| Crystal | Theory | Remark | Activation energy from the adsorbed reactant [eV] |
|---|---|---|---|
| CH3CH(C)NCHCNCCH* fragmentation step giving CH3CH(C)NCHCNC* + CH* on an Ni(111) slab | RPBE//rev-vdW-DF2 | the saddle has no imaginary mode on a rigid slab; the surface itself rearranges | 0.86 |